1. Y₅GeSi₂ [I4/mcm, tetragonal]: r²SCAN total magnetic moment per atom 0.10 Bohr magnetons per atom
2. ScHf2N2 [Immm]: r²SCAN total magnetic moment per atom 0.00 Bohr magnetons per atom
3. nitrosyl fluoride [P2₁2₁2₁, orthorhombic]: optB86b-vdW total magnetic moment per atom 0.00 Bohr magnetons per atom
4. SrNi₂(PO₄)₂·2H₂O [C2/m, monoclinic]: r2SCAN+U total magnetic moment per atom 0.00 Bohr magnetons per atom
5. TmRuZn [Imma, orthorhombic]: r²SCAN (remark: 4f moments left out) total magnetic moment per atom 0.16 Bohr magnetons per atom
6. Cu₂ZnSiTe₃S [P1, triclinic]: r2SCAN+rVV10 total magnetic moment per atom 0.00 Bohr magnetons per atom
7. PbTa₃S₆ [P6₃/mcm, hexagonal]: r²SCAN total magnetic moment per atom 0.00 Bohr magnetons per atom
8. SrTa2O6 [Pnma]: r2SCANh total magnetic moment per atom 0.00 Bohr magnetons per atom